| crystal | method | remark | intrinsic activation energy of the surface step, from the adsorbed reactant [eV] |
|---|---|---|---|
| splitting of CH2NC* into CH2* + CN* on the mixed aluminum/cobalt-terminated CoAl(110) surface | RPBE//rev-vdW-DF2 | the program warned about an electronic state; the barrier may be far too high, as the path may not begin at the reactant's lowest pose | 0.87 |
| cyclo[CH2CH2CH2CH2CH2CH2CH2CH]_ads → cyclo[CH2CH2CH2CH2CH2CH2CHCH]_ads + H_ads at the rhodium (111) surface | optB88-vdW//rev-vdW-DF2 | the same calculation in rev-vdW-DF2 missed its lab check | 0.39 |
| decomposition of chemisorbed or physisorbed CH3CH(CH3)NCHCHN to surface-bound CH3CH(CH3)NCHCH and N on Ni/Si-terminated NiSi(111) | rev-vdW-DF2 | this method missed its lab check | 1.08 |
| chlorine transfer from adsorbed SiCl3N(C(CH3)(NCH3))(CH3) to the Ru/Si-terminated CsCl-type RuSi(110) surface leaving adsorbed SiCl2N(C(CH3)(NCH3))(CH3) | RPBE//rev-vdW-DF2 | an adsorbed state has a lower form, perhaps behind a barrier; a lower, chelated state may have been missed; the reactant is unbound in this method, so this means little | 1.32 |
| elementary step COOH* + * → CO* + OH* on Si-terminated TiSi2(111) in the C54 phase | r2SCAN+rVV10//rev-vdW-DF2 | the same calculation in rev-vdW-DF2 missed its lab check | 0.76 |
| reaction Hf(N(CH3)2)2N* → Hf(N(CH3)2)2* + N* on Hf/N-terminated HfN(100) | RPBE//rev-vdW-DF2 | the program warned about an electronic state | 3.15 |
| elementary step AlBr2* → AlBr* + Br* on the Al-terminated (110) surface of γ-TiAl | optB88-vdW//rev-vdW-DF2 | the same calculation in rev-vdW-DF2 missed its lab check | 0.28 |
| Si2H6(ads) → 2 SiH3(ads) on W(110) | RPBE//rev-vdW-DF2 | an adsorbate has partly split; it probably has a faster way to split | 0.62 |